Computed values

| formula | space group | theory | result |
|---|---|---|---|
| Gd2 Pt17 | P6̄m2, no. 187 | PBE | largest atomic moment 6.92 μB; magnetisation 0.47 T; size of the spin polarisation at Fermi level 0.0 %; lead of parallel spins over the best other order 0.0 meV per magnetic atom |
| Ba2 Eu1 O6 W1 | Fm3̄m, no. 225 | r2SCAN | largest atomic moment 6.39 μB; magnetisation 0.52 T; lead of parallel spins over the best other order 16 meV per magnetic atom |